DFT results

At the transition-state theory on HSE06-D3(BJ)//r²SCAN+rVV10 level, the etch step H2O2(g) → H2O (near the surface, with no covalent bond to it) + O (on the site's own Si and its neighbour Si), with the surface's Si-Si parted (the first reaction of H2O2 near the Si-Si back bond of (*Si)(*SiH)2SiF) on Si(110), with one H on each top Si atom (1.25 nm² cell) (remark: r2SCAN+rVV10 missed its lab check on barriers; a structure isn't fully relaxed; another bond may react more easily) shows a log10 of the rate of passage through the TS in s⁻¹ per free site from the gas-phase reactant at 1 Torr and 25 °C of -11.6, a log10 of the rate of passage through the TS in s⁻¹ per free site from the gas-phase reactant at 1 Torr and 250 °C of -5.7, a log10 of the rate of passage through the TS in s⁻¹ per free site from the gas-phase reactant at 1 Torr and 600 °C of -2.3, a log₁₀ of the surface reaction rate constant k (s⁻¹) from the adsorbed state at 25 °C of -4.7 and a log₁₀ of the surface reaction rate constant k (s⁻¹) from the adsorbed state at 250 °C of 2.5. According to transition-state theory on r²SCAN+rVV10, the reaction O-Mg(C5H5)* + N2H4 → O-Mg(NHNH2)* + CpH (co-reactant's ligand exchange; following O-H* + MgCp2 → O-Mg(C5H5)* + CpH; the grafted Mg is bonded to one O and one OH of the surface) on (101)-oriented alpha-cristobalite SiO2 with a silanol number of 4.9 OH/nm2 (all single silanols) (1.63 nm² supercell) (remark: this method missed its lab check on barriers; a lower path may exist; the products lie above the transition state) has a lg(r/s⁻¹) per vacant site for reaction from the gas phase at 300 °C and 1 Torr of 2.0, a lg(r/s⁻¹) per vacant site for reaction from the gas phase at 400 °C and 1 Torr of 1.9, a log10 k for the surface reaction of the adsorbed reactant (k in s⁻¹, 100 °C) of -1.2, a log10 k for the surface reaction of the adsorbed reactant (k in s⁻¹, 200 °C) of 1.6, a log10 k for the surface reaction of the adsorbed reactant (k in s⁻¹, 300 °C) of 3.5 and a log10 k for the surface reaction of the adsorbed reactant (k in s⁻¹, 400 °C) of 4.8. At the transition-state theory on rev-vdW-DF2//r²SCAN+rVV10 level, the etch step (*Ge)GeBr3 + H2O(g) → *GeH + GeBr3(OH)(g) (H2O breaking the last Ge-Ge back bond) on (111) surface of germanium with every outermost atom terminated by a single hydrogen atom (1.25 nm² surface cell) (remark: r2SCAN+rVV10 missed its lab check on barriers; a barrierless path may exist; a lower path may exist) shows a log10 of the rate of passage through the TS in s⁻¹ per free site from the gas-phase reactant at 1 Torr and 25 °C of -28.0, a log10 of the rate of passage through the TS in s⁻¹ per free site from the gas-phase reactant at 1 Torr and 250 °C of -15.0, a log10 of the rate of passage through the TS in s⁻¹ per free site from the gas-phase reactant at 1 Torr and 600 °C of -7.9, a log₁₀ of the surface reaction rate constant k (s⁻¹) from the adsorbed state at 25 °C of -22.9 and a log₁₀ of the surface reaction rate constant k (s⁻¹) from the adsorbed state at 250 °C of -8.5.